Crystal, Space group, Theory, Result
GdPdAuSi2, I-4m2, r2SCAN meta-GGA, electric field gradient Vzz at Si -0.68 ×10²¹ V/m²; Si-site field-gradient asymmetry parameter 0.53
calcium platinum germanide Ca5PtGe2, I4/mcm, r2SCAN meta-GGA, electric field gradient Vzz at Pt -1.87 ×10²¹ V/m²; Pt-site field-gradient asymmetry parameter 0.00
Ba2RhAuN, P4/mmm, r2SCAN+rVV10, electric field gradient Vzz at Au -3.53 ×10²¹ V/m²; Au-site field-gradient asymmetry parameter 0.00; magnitude of CQ(Au) 46.6 MHz; highest zero-field quadrupole resonance frequency of the Au nuclei 23.3 MHz
Na2MnIr2S6, C2/m, r2SCAN meta-GGA, electric field gradient Vzz at Ir 7.06 ×10²¹ V/m²; Ir-site field-gradient asymmetry parameter 0.28; magnitude of CQ(Ir) 139 MHz; highest zero-field quadrupole resonance frequency of the Ir nuclei 70.6 MHz
YbPtGa, Pnma, r2SCAN meta-GGA, electric field gradient Vzz at Pt 23.3 ×10²¹ V/m²; Pt-site field-gradient asymmetry parameter 0.20
platinum vanadium telluride PtV2Te6, C2/m, r2SCAN+rVV10, electric field gradient Vzz at Pt 4.29 ×10²¹ V/m²; Pt-site field-gradient asymmetry parameter 0.24; V-site field-gradient asymmetry parameter 0.03
CuAu2Zn intermetallic, P4/mmm, r2SCAN meta-GGA, electric field gradient Vzz at Au -9.18 ×10²¹ V/m²; Au-site field-gradient asymmetry parameter 0.60
Ba4Sr2Pd, C2/m, r2SCAN meta-GGA, electric field gradient Vzz at Sr -3.57 ×10²¹ V/m²; Sr-site field-gradient asymmetry parameter 0.22; magnitude of CQ(Sr) 26.3 MHz; highest zero-field quadrupole resonance frequency of the Sr nuclei 4.37 MHz; electric field gradient Vzz at Pd -3.35 ×10²¹ V/m²; Pd-site field-gradient asymmetry parameter 0.66